{"formula": "Ag₂BiSbS₂Cl₄", "sg": "Amm2, #38", "xc": "r2SCAN meta-GGA", "me* [m0]": 0.39}
{"formula": "ZrGeO₄", "sg": "P4/nbm, #125", "case": "+2% biaxial strain in the (001) plane, other dimensions held", "xc": "HSE06 hybrid DFT", "theoretical lowest direct bandgap [eV]": 5.197, "strain energy [meV/atom]": 13.45, "mean in-plane stress σ∥ (positive = tensile) [GPa]": 10.06}
{"formula": "SbN₉", "sg": "R3̄, #148", "case": "at 2 GPa", "xc": "HSE06+D3", "theoretical lowest direct bandgap [eV]": 3.603, "median of the energy distribution of optical transitions [eV]": 7.049}
{"formula": "K2CdPb", "sg": "Cmcm", "xc": "PET-MAD-S 1.6 (machine-learned potential)", "lowest optical phonon frequency at Γ (imaginary shown as negative) [cm-1]": 34.50}